Cu2O3 in Fdd2, (110) surface, 3.7 Å film by HSE => ionisation energy 7.53 eV
Ga2In5As7 in #1, neutral antisite gallium on the indium sublattice (site 5 of 5), 28-atom simulation cell, with respect to the elemental phases by r²SCAN => E_form -0.06 eV
Nb3Ru in Fm-3m, neutral C interstitial, 32-atom cell, from the pure elements by PET-MAD-S 1.6 (machine-learned potential) => E_form -0.09 eV
Zn2K3F7 in #139, strontium at the potassium position (12-fold site), 1 out of 6 by vdW-DF-cx (remark: doubtful: it includes the strain energy of another functional's geometry) => energy of substitution -0.22 eV
La3GeN, (100) film, thickness t ≈ 10 Å (ordered-cell indices), Lu substitution at the outermost La sites by HSE => work function φ 2.31 eV
Cu2Ac2O2SeS in #74 by GGA-PBEsol => volume 18.1 Å3/atom
SnGe2Se2Te in #36 by N12-SX => calculated minimum direct energy gap 1.126 eV
Zn3HgSe4 in #156, (11-20) surface plane, 6.1-Å-thick slab by optB88-vdW (remark: doubtful: it includes the strain energy of another functional's geometry) => E_surf 0.42 J/m2
AlGa2PSb2 in #1, neutral antisite aluminum on the gallium sublattice (site 2 of 4), 36-atom simulation cell, with respect to the elemental phases by vdW-DF-cx (remark: doubtful: it includes the strain energy of another functional's geometry) => E_form -0.25 eV
PtNi2Cu3 in R-3m, (0001) surface, 6.3 Å film by r²SCAN+rVV10 => calculated bandgap energy 0.00 eV
Al3Ga2RuSc3 in #189, (10-10) surface plane, 17.2-Å-thick slab by r²SCAN => D(E) averaged from about 0.2 eV below to about 0.2 eV above EF 0.593 states/eV per atom
RuLaBa2O6 in #148, sodium at the barium position, 1 out of 6 by HSE12 (remark: not the ground state) => calculated HOMO-LUMO gap 0.798 eV, M_tot per cell 8 μB, maximum atom-resolved spin moment 1.937 μB
ZrAl4SiO10 in #38 by HSE06+BSE => Eb^exc of the direct-exciton ground state 0.968 eV, E_opt (first bright exciton) 5.495 eV, index of refraction n at a wavelength of 589 nm accounting for electron-hole attraction 1.873
wurtz-kesterite SnZnLi2Se4, sodium at the lithium position (site 1 of 2), 1 out of 8 by vdW-DF (remark: doubtful: it includes the strain energy of another functional's geometry) => energy of substitution 0.28 eV
CrSeBr in #156, sheet, N = 3 layers by LDA => maximum atom-resolved spin moment 2.857 μB, spin-orbit-induced magnetic anisotropy energy (positive for an easy axis) -0.001 meV per atom, MAE per unit area of the film (positive for easy axis) -0.018 mJ/m², atomic orbital magnetic moment (most magnetic element) 0.009 μB
MgZn3Se3Te in R3m, (11-20) surface, 6.2 Å film by HISS+SOC => ionisation energy 6.28 eV
Bi2RuCaO8 in #10 by SOGGA => D(E) averaged from about 0.4 eV below to about 0.4 eV above EF 0.438 states/eV per atom
Cd3ZnTe4 in Pmc21 by HSE => volume 33.7 Å3/atom
GeS2O8 in #12, neutral interstitial lithium, supercell of 33 atoms by r²SCAN+D3(BJ) => largest displacement of a host atom 0.303 Å
GaInSSe in #31, (100) surface plane, 11.7-Å-thick slab by GGA-PBEsol => ionisation energy 5.77 eV
Sn2ZnAg6 in #71 by rMS-RPBEl => D(E) averaged from about 0.4 eV below to about 0.4 eV above EF 0.329 states/eV per atom
Ra2AsI in #166, (11-20) surface plane, 4.9-Å-thick slab by HISS => CBM depth below vacuum 1.76 eV
RhClI2, tellurium at the iodine position in a sheet, 1 out of 16 by LDA (remark: doubtful) => calculated largest gap near EF 0.622 eV
Rh5CoAl4, (110) film, about 8 Å thick, with Ga for the outermost Al by GGA-PBEsol => work function φ 4.84 eV